Simulation summary

Calculations on the (111) surface of Sr2CuGa7 (P-4m2) with r²SCAN yield an electron work function of 3.71 eV. Calculations on ZrSnTe4 (Cmc21) with r2SCAN's bands fitted to HSE06's (with spin-orbit coupling) yield an E_CBM − E_VBM of the bands used (HSE06+SOC) of 0.31 eV. Calculations on CrVO4-type indium orthophosphate (Cmcm, no. 63) with B3LYP (remark: without LO-TO splitting) yield a highest-frequency Γ mode without LO–TO splitting of 1153 cm-1. With Boltzmann equation in the hybrid HSE06, with Sb's mass set to 74.9, we obtain for tetragonal CuAl3Sb2Se2 (P-4m2, no. 115) (temperature: 300, grain: 20, mass of: Sb, mass: 74.9) a HSE06 Boltzmann-transport mean phonon thermal conductivity at 300 K with mass substitution on one element of 6.63 W/m-K, a largest eigenvalue of the κ_l tensor at 300 K (Peierls–Boltzmann equation, HSE06, mass of one species rescaled) of 7.75 W/m-K, a HSE06 Boltzmann-transport lattice thermal conductivity κ_l along the poorest-conducting direction at 300 K after mass substitution on one element of 4.38 W/m-K, a HSE06 BTE anisotropy factor of κ_lat (max/min over directions) at T = 300 K with the mass of one atomic species changed of 1.77, an isotopically pure κ_lat at 300 K (orientational average, phonon BTE, HSE06, mass substitution on one element) of 6.68 W/m-K and a mean frequency-normalised phonon broadening at 300 K from HSE06 Boltzmann transport with one element's atomic mass artificially changed of 1.75 %. Calculations on Cr3Si-type Nb3Sb with r²SCAN yield a CIELAB a* − b* of -3.6. With anisotropic Eliashberg theory in r2SCAN, we obtain for orthorhombic Ca2LaRh (Cmcm, no. 63) a superconducting transition temperature from anisotropic Eliashberg theory in r2SCAN, including any correction for spin-orbit coupling of 0.0 K. With r2SCAN+rVV10, we obtain for a tetragonal Ag3GeTe4(112) slab (I-42m, no. 121) a specific surface energy of 0.46 J/m^2. With derived from AMSET without the carriers' screening of phonons (r2SCAN's bands fitted to HSE06's, with spin-orbit coupling), and from the phonons' Boltzmann equation (r2SCAN), we obtain for MgB4 (Pnma) a peak p-type ZT at 600 K with the lattice thermal conductivity scaled from 300 K of 0.067. Calculations on Ba2NdAlO5 (P21) with r2SCAN+rVV10 yield a cell volume per atom of 16.5 Å^3/atom. Calculations on tetragonal ordered ZnTe0.25Se0.75 (I-42m, no. 121) with r²SCAN yield a B_0 of 61 GPa. With r²SCAN, we obtain for MnAu (P4/mmm) a cell volume per atom of 16.5 Å^3/atom. Calculations on triclinic La4In4O11 (P1, no. 1) with Boltzmann equation in r2SCAN yield a Wigner coherence term as a fraction of the total lattice thermal conductivity at 300 K (r2SCAN, Boltzmann transport) of 31.36 %, a ratio of maximum to minimum directional lattice thermal conductivity at 300 K from the Boltzmann transport equation with the r2SCAN functional of 1.13, a lattice thermal conductivity along the least conductive direction at 300 K (BTE, r2SCAN) of 1.83 W/m-K, a mean ratio of phonon line width to phonon frequency at 300 K (DFT-BTE, r2SCAN) of 5.17 % and an orientation-averaged phonon thermal conductivity at 300 K from r²SCAN Boltzmann transport calculations of 1.94 W/m-K. With r²SCAN, we obtain for hexagonal BaGeTeO6 (P-6c2, no. 188) a calculated energy gap of 3.86 eV. Calculations on monoclinic NaCo2(SeO4)2(OH)·H2O (Cm, no. 8) with HSE06, on the structure from r2SCAN+U yield an electronic dielectric constant of 2.93. Calculations on monoclinic K3Ca(BO3)2 (C2/m, no. 12) with r²SCAN yield a shear modulus G of 22 GPa and an E-modulus of 55 GPa. Calculations on hexagonal Ti5Al3C (P6_3/mcm, no. 193) with r2SCAN, for the best-conducting or the mean polarisation (remark: above a zero of ε1 at 0.83 eV that is too damped to count) yield a lowest plasmon energy for the electric field along the most conductive direction or averaged over directions of 16.44 eV.